{"compound": "titanium bismuth oxide Ti₂Bi₅O₁₂", "space_group": "No. 12", "method": "HSE", "density of states within about 0.4 eV of the Fermi level [states/eV per atom]": 0.129}
{"compound": "Fe-Zn-Ga-Al compound Fe₄Zn₃GaAl₄", "space_group": "No. 44", "method": "HSE", "density of states within about 0.4 eV of the Fermi level [states/eV per atom]": 0.346}
{"compound": "yttrium scandium sulfide YScS₂", "space_group": "No. 8", "method": "HSE", "density of states within about 0.4 eV of the Fermi level [states/eV per atom]": 0.201, "highest zone-centre vibration of the computed cell [cm⁻¹]": 349.5}
{"compound": "FO₄RuSr", "space_group": "No. 12", "system": "in the CaRuO₄F lattice", "method": "GGA-PBEsol", "density of states within about 0.4 eV of the Fermi level [states/eV per atom]": 0.491, "spin polarisation near the Fermi level [%]": 48.55, "largest spin moment on one atom [μB]": 0.405}
{"compound": "GeSi₇Ti₄", "space_group": "No. 99", "system": "in the W₄GeSi₇ lattice", "method": "HSE", "density of states within about 0.4 eV of the Fermi level [states/eV per atom]": 0.644}
{"compound": "Pt-Pd-Li compound Pt₂Pd₃Li", "space_group": "No. 123", "method": "r2SCAN+SOC", "density of states within about 0.4 eV of the Fermi level [states/eV per atom]": 1.054}
{"compound": "yttrium manganese iridium germanide YMnIrGe₂", "space_group": "No. 22", "method": "GGA-PBEsol", "density of states within about 0.4 eV of the Fermi level [states/eV per atom]": 0.716, "spin polarisation near the Fermi level [%]": -30.11, "highest zone-centre vibration of the computed cell [cm⁻¹]": 293.5, "largest spin moment on one atom [μB]": 2.614}
{"compound": "cobalt nickel silicide Co₃NiSi₈", "space_group": "No. 221", "system": "biaxial ε_∥ = +3%, (110) plane", "method": "GGA-PBEsol", "density of states within about 0.4 eV of the Fermi level [states/eV per atom]": 0.309, "energy relative to the unstrained cell [meV/atom]": 21.43, "mean in-plane stress, positive in tension [GPa]": 8.164}